Relaxed structures from a DFT study of a free-standing (110) film of 5 cation layers cut from tetragonal (P42/nmc) ZrO2; indexed on a 3.6 × 3.6 × 5.2 Å cell, bare

They can include metastable forms, forms that only their symmetry keeps from distorting, and reference structures, such as a clean host or a free molecule. Many lattices were held, and may come from another functional. Learned potentials proposed many of the starting structures, and made any amorphous part.

A film (20 O and 10 Zr atoms), relaxed in r2SCAN+rVV10:
30
Lattice="5.0837 0 0 0 5.2038 0 0 0 26.5" pbc="T T F"
O 1.301 1.298 6.991
O 3.879 4.057 7.255
Zr 0.12 2.584 7.939
Zr 2.557 0.076 8.113
O 3.654 1.664 8.793
O 1.216 3.928 9.035
O 1.19 1.366 9.536
O 3.565 4.417 9.99
Zr 2.525 2.618 10.507
Zr 0.114 0.103 10.799
O 4.276 1.999 11.364
O 1.418 3.878 11.822
O 1.661 1.283 12.034
O 4.318 4.864 12.639
Zr 0.1 2.683 13.099
Zr 2.447 5.124 13.403
O 3.313 2.94 13.863
O 0.886 1.32 14.467
O 1.129 3.928 14.678
O 3.354 0.602 15.138
Zr 2.433 2.5 15.703
Zr 0.022 5.188 15.993
O 4.067 3.388 16.511
O 1.358 1.236 16.965
O 1.333 3.877 17.465
O 3.978 0.938 17.708
Zr 5.074 2.527 18.387
Zr 2.427 0.019 18.561
O 3.753 3.749 19.246
O 1.247 1.306 19.509

A film (20 O and 10 Zr atoms), relaxed in r2SCAN+rVV10:
30
Lattice="5.0837 0 0 0 5.2038 0 0 0 26.7" pbc="T T F"
O 0.48 1.452 6.988
O 3.227 4.105 7.255
Zr 1.709 0.179 7.899
Zr 4.406 2.733 8.105
O 2.961 1.458 8.697
O 0.872 3.856 9.03
O 0.557 1.2 9.597
O 3.594 3.582 10
Zr 2.013 2.354 10.512
Zr 4.815 4.947 10.844
O 3.253 0.994 11.344
O 1.279 3.857 11.797
O 0.877 1.297 12.223
O 3.988 4.147 12.691
Zr 2.4 0.185 13.17
Zr 0.144 2.787 13.53
O 3.639 1.545 14.01
O 1.666 3.899 14.478
O 1.264 1.255 14.903
O 4.374 3.597 15.356
Zr 2.812 2.346 15.856
Zr 0.53 4.956 16.187
O 4.034 0.982 16.7
O 1.986 3.803 17.102
O 1.672 1.254 17.671
O 4.665 4.06 18.003
Zr 3.22 0.132 18.595
Zr 0.833 2.781 18.801
O 4.4 1.503 19.448
O 2.062 4.054 19.712
